Computed values

[r²SCAN+rVV10] one Ir atom on free-standing pristine monolayer h-BN, at 6% biaxial tension, adsorption geometry, 72-atom sheet under periodic boundary conditions: HOMO energy relative to the vacuum level on the atom's side = -5.25 eV, lowest unoccupied level relative to vacuum on the atom side = -4.07 eV